DFT results

cadmium tin sulfide CdSnS2 in P4/mmm, tetragonal by HSE06 => mean density of states in a window of roughly ±0.4 eV centred on EF 0.122 states/eV per atom
La-Tl-In compound La3TlIn in Imm2, orthorhombic by GGA-PBEsol => mean density of states in a window of roughly ±0.4 eV centred on EF 1.023 states/eV per atom, highest Γ-point phonon frequency of the simulation cell 139.2 cm-1, excess enthalpy over a mechanical mixture of Immm La3In2 and Immm La3Tl2 0.935 meV/atom
Zr2VW in R-3m by r²SCAN => mean density of states in a window of roughly ±0.4 eV centred on EF 1.188 states/eV per atom, Voigt–Reuss–Hill shear modulus 40.88 GPa, Young's modulus (Voigt–Reuss–Hill average) 111.6 GPa, C11 198.2 GPa, C12 112.6 GPa, C13 107.8 GPa
PbSiTe3 in P-31m, trigonal by r2SCAN+rVV10 => mean density of states in a window of roughly ±0.4 eV centred on EF 0.471 states/eV per atom, highest Γ-point phonon frequency of the simulation cell 449.3 cm-1
PtSi in P4/nmm by HSE06 => mean density of states in a window of roughly ±0.4 eV centred on EF 0.113 states/eV per atom
AlB2-type molybdenum diboride by WC => mean density of states in a window of roughly ±0.4 eV centred on EF 0.488 states/eV per atom
In6PN4Sb in P3m1, trigonal by r²SCAN => mean density of states in a window of roughly ±0.4 eV centred on EF 0.138 states/eV per atom
GeSn2 in P3m1, trigonal, uniaxially strained by +3% along [0001] by GGA-PBEsol => mean density of states in a window of roughly ±0.4 eV centred on EF 0.171 states/eV per atom, strain-induced change in total energy 6.088 meV/atom, applied uniaxial stress (σ > 0 for tension) 1.975 GPa